According to r2SCAN, a (30-31)-oriented Co3GaGe2 surface (P6/mmm) has a surface energy of 1.74 J m⁻².
According to phonons alone in r²SCAN, at 300 K, SrMgAg2 (Pna21) (spin-orbit: if heavy) has a phonon-limited electrical resistivity at 300 K (r2SCAN, including any spin-orbit correction) of 22.07 μΩ-cm and an electronic mean free path ℓ at T = 300 K from r²SCAN, with any spin–orbit coupling correction included of 8.6 nm.